According to DFT (r2SCAN), a Ga atom (bonded to 5 O; 3.78 Å from the defect) at an O vacancy (charge +2; the missing O was bonded to 2 In and 1 Ga; nearest metals Ga at 2.6 Å, In at 2.6 Å, In at 2.8 Å, In at 3.2 Å and In at 3.4 Å) in amorphous In-Ga-O with In:Ga = 2:1 (remark: such values missed their lab check; a learned potential made the glass; includes a lasting rearrangement of the glass) has a ⁷¹Ga quadrupole coupling constant (C_Q) of 20.8 MHz and an asymmetry parameter of the nuclear quadrupole interaction of 0.33. According to LAK on r²SCAN geometries, a Ga atom (bonded to 4 O; 2.64 Å from the defect) at an O vacancy (charge +2; the missing O was bonded to 1 In and 2 Ga; nearest metals Ga at 2.1 Å, In at 2.1 Å, Ga at 2.6 Å, Ga at 3.0 Å and In at 3.5 Å) in amorphous In-Ga-Zn-O (In:Ga:Zn = 1:4:1) (remark: such values missed their lab check; a learned potential made the glass) has a ⁷¹Ga quadrupole coupling constant (C_Q) of 27.0 MHz. At the DFT (r2SCAN) level, a Ga atom (bonded to 5 O; 2.88 Å from the defect) at interstitial H (charge -1; as a hydroxyl; nearest metals Ga at 2.5 Å, Ga at 2.5 Å, Ga at 2.7 Å, Ga at 2.9 Å and Ga at 3.1 Å) in Ga₂O₃ in the amorphous state (remark: such values missed their lab check; a learned potential made the glass; metals trap two of the electrons) shows a ⁷¹Ga quadrupole coupling constant (C_Q) of -21.3 MHz and an asymmetry parameter of the nuclear quadrupole interaction of 0.50. At the HSE06 on r²SCAN geometries level, a Ga atom (bonded to 6 O; 2.78 Å from the defect) at interstitial H (charge -1; as a hydroxyl; nearest metals Ga at 2.4 Å, In at 2.5 Å, In at 2.6 Å, Ga at 2.6 Å and Ga at 2.8 Å) in amorphous In-Ga-O with In:Ga = 1:1 (remark: such values missed their lab check; a learned potential made the glass; it may ionize in a larger cell; metals trap two of the electrons, and in HSE06 such forms are almost never as stable as charge +1; includes a lasting rearrangement of the glass) shows a ⁷¹Ga quadrupole coupling constant (C_Q) of -17.0 MHz. According to LAK on r²SCAN geometries, a Ga atom (bonded to 5 O at 1.90 to 2.00 Å) in amorphous In-Ga-O with In:Ga = 1:5 (quenched sample no. 5, free of defects) (remark: such values missed their lab check; a learned potential made the glass) has a ⁷¹Ga quadrupole coupling constant (C_Q) of -12.9 MHz. At the DFT (r2SCAN) level, a Ga atom (bonded to 5 O; 2.59 Å from the defect) at interstitial H (charge -1; as a hydroxyl; nearest metals Ga at 2.5 Å, Ga at 2.6 Å, Ga at 2.6 Å, In at 2.8 Å and In at 2.8 Å) in amorphous In-Ga-Zn-O (In:Ga:Zn = 3:2:1) (remark: such values missed their lab check; a learned potential made the glass; it may ionize in a larger cell; metals trap two of the electrons, and in HSE06 such forms are almost never as stable as charge +1; includes a lasting rearrangement of the glass) shows a ⁷¹Ga quadrupole coupling constant (C_Q) of 21.3 MHz and an asymmetry parameter of the nuclear quadrupole interaction of 0.22. At the HSE06 on r²SCAN geometries level, a Ga atom (bonded to 5 O; 3.86 Å from the defect) at interstitial H (charge -1; as a hydroxyl; nearest metals In at 2.6 Å, In at 2.6 Å, In at 2.7 Å, Ga at 3.1 Å and In at 3.1 Å) in amorphous In-Ga-Zn-O (In:Ga:Zn = 4:1:1) (remark: such values missed their lab check; a learned potential made the glass; metals trap two of the electrons, and in HSE06 such forms are almost never as stable as charge +1; includes a lasting rearrangement of the glass) shows a ⁷¹Ga quadrupole coupling constant (C_Q) of 17.3 MHz. According to r²SCAN with semicore states, a Ga atom (bonded to 4 O at 1.82 to 1.92 Å) in amorphous Ga-Zn-O with Ga:Zn = 5:1 (quenched sample no. 4, free of defects) (remark: such values missed their lab check; a learned potential made the glass) has a ⁷¹Ga quadrupole coupling constant (C_Q) of 19.5 MHz. According to DFT (r2SCAN), a Ga atom (bonded to 4 O; to 5 O without the defect; 2.00 Å from the defect) at an O vacancy (charge 0; the missing O was bonded to 1 In, 1 Ga and 2 Zn; nearest metals In at 1.5 Å, Zn at 1.8 Å, Ga at 2.0 Å, Zn at 2.5 Å and Ga at 3.6 Å) in amorphous In-Ga-Zn-O (In:Ga:Zn = 1:3:2) (remark: such values missed their lab check; a learned potential made the glass) has a ⁷¹Ga quadrupole coupling constant (C_Q) of 17.9 MHz and an asymmetry parameter of the nuclear quadrupole interaction of 0.50. At the DFT (r2SCAN) level, a Ga atom (with a share of the trapped electrons; neighbours O at 1.83, 1.85 and 1.99 Å; nearest metal Ga at 2.42 Å; 1.27 Å from the defect) at an O vacancy (charge 0; the missing O was bonded to 2 Ga and 1 Zn; nearest metals Ga at 1.3 Å, Ga at 1.5 Å, Zn at 2.6 Å, Zn at 3.1 Å and Zn at 3.1 Å) in amorphous Ga-Zn-O with Ga:Zn = 1:5 (remark: such values missed their lab check; a learned potential made the glass) shows a ⁷¹Ga quadrupole coupling constant (C_Q) of 29.9 MHz and an asymmetry parameter of the nuclear quadrupole interaction of 0.60. According to r²SCAN with semicore states, a Ga atom (bonded to 5 O at 1.89 to 2.05 Å) in amorphous In-Ga-Zn-O (In:Ga:Zn = 1:2:1) (quenched sample no. 8, free of defects) (remark: such values missed their lab check; a learned potential made the glass) has a ⁷¹Ga quadrupole coupling constant (C_Q) of -10.9 MHz. According to LAK on r²SCAN geometries, a Ga atom (bonded to 5 O at 1.83 to 2.32 Å) in amorphous In-Ga oxide (In:Ga = 1:2) (defect-free, quenched sample 6) (remark: such values missed their lab check; a learned potential made the glass) has a ⁷¹Ga quadrupole coupling constant (C_Q) of 26.7 MHz. According to LAK on r²SCAN geometries, a Ga atom (bonded to 4 O at 1.79 to 1.88 Å) in amorphous Ga-Zn oxide (Ga:Zn = 1:1) (defect-free, quenched sample 5) (remark: such values missed their lab check; a learned potential made the glass) has a ⁷¹Ga quadrupole coupling constant (C_Q) of -19.1 MHz. According to DFT (r2SCAN), a Ga atom (bonded to 4 O; 3.96 Å from the defect) at an O vacancy holding one H (charge +1; as H on metal; the missing O was bonded to 1 In and 2 Zn; nearest metals Zn at 1.9 Å, Zn at 2.0 Å, In at 2.1 Å, In at 3.3 Å and Ga at 3.4 Å) in amorphous In-Ga-Zn-O (In:Ga:Zn = 3:1:2) (remark: such values missed their lab check; a learned potential made the glass) has a ⁷¹Ga quadrupole coupling constant (C_Q) of 15.3 MHz and an asymmetry parameter of the nuclear quadrupole interaction of 0.69. According to LAK on r²SCAN geometries, a Ga atom (bonded to 4 O; 3.87 Å from the defect) at an O vacancy (charge +2; the missing O was bonded to 1 Ga and 2 Zn; nearest metals Zn at 1.9 Å, Ga at 2.2 Å, Zn at 2.6 Å, Ga at 3.2 Å and Ga at 3.9 Å) in amorphous Ga-Zn oxide (Ga:Zn = 1:2) (remark: such values missed their lab check; a learned potential made the glass; includes a lasting rearrangement of the glass; the sign means little, as η is near 1) has a ⁷¹Ga quadrupole coupling constant (C_Q) of 17.9 MHz. At the LAK on r²SCAN geometries level, a Ga atom (bonded to 4 O; 3.80 Å from the defect) at interstitial H (charge +1; as a hydroxyl; nearest metals In at 2.5 Å, In at 2.6 Å, Ga at 2.9 Å, In at 3.2 Å and In at 3.5 Å) in low-density a-InGaZnO₄ (ρ = 5.53 g/cm³) (remark: such values missed their lab check; a learned potential made the glass; the sign means little, as η is near 1) shows a ⁷¹Ga quadrupole coupling constant (C_Q) of -9.1 MHz. At the DFT (r2SCAN) level, a Ga atom (bonded to 5 O; to 4 O without the defect; 2.40 Å from the defect) at interstitial H (charge -1; as a hydroxyl; nearest metals Ga at 2.4 Å, Zn at 2.7 Å, Ga at 2.7 Å, Ga at 3.0 Å and Zn at 3.1 Å) in amorphous Ga-Zn-O with Ga:Zn = 2:1 (remark: such values missed their lab check; a learned potential made the glass; metals trap two of the electrons; the sign means little, as η is near 1) shows a ⁷¹Ga quadrupole coupling constant (C_Q) of 14.9 MHz and an asymmetry parameter of the nuclear quadrupole interaction of 0.99. According to DFT (r2SCAN), a Ga atom (bonded to 4 O; 3.38 Å from the defect) at an O vacancy holding two H (charge +2; as one H on metal and a hydroxyl; the missing O was bonded to 2 In and 2 Ga; nearest metals Ga at 1.9 Å, Ga at 2.4 Å, In at 2.5 Å, In at 3.0 Å and In at 3.4 Å) in amorphous In-Ga-Zn-O (In:Ga:Zn = 2:3:1) (remark: such values missed their lab check; a learned potential made the glass; the sign means little, as η is near 1) has a ⁷¹Ga quadrupole coupling constant (C_Q) of -19.6 MHz and an asymmetry parameter of the nuclear quadrupole interaction of 0.94. At the LAK on r²SCAN geometries level, a Ga atom (bonded to 5 O; 3.97 Å from the defect) at an O vacancy holding one H (charge -1; as H on metal; the missing O was bonded to 2 Ga and 1 Zn; nearest metals Ga at 1.7 Å, Zn at 1.9 Å, Ga at 2.5 Å, Zn at 3.2 Å and Ga at 3.3 Å) in amorphous In-Ga-Zn-O (In:Ga:Zn = 1:3:6) (remark: such values missed their lab check; a learned potential made the glass; it may ionize in a larger cell; metals trap two of the electrons, and in HSE06 such forms are almost never as stable as charge +1) shows a ⁷¹Ga quadrupole coupling constant (C_Q) of -19.8 MHz.